Compound	System	Method	WBI_min(Te–F)	Largest Wiberg index of any bond between tellurium and fluorine	Wiberg index of the tellurium–oxo bond
[TeOF<sub>5</sub>]- (solvent: water)	octahedral, singlet	ωB97M-V/SMD//B3LYP-D4 with no outer waters	0.49	0.50	1.07